formula & system & functional & remark & change in the electron barrier on polarization switching (pointing away from the electrode minus toward it) [eV] \\
\hline
w-AlN(0001) capacitor (Pt(111) electrodes, shorted, V = 0) & film thickness 16 cation planes, face-centered cubic platinum strained in-plane to match the film, atomically sharp interfaces, single-domain state & PBEsol on r²SCAN+rVV10 geometries & the same calculation in r2SCAN+rVV10 missed its lab check; an electrode reconstructed; includes any change in the interface's bonding & 0.02 \\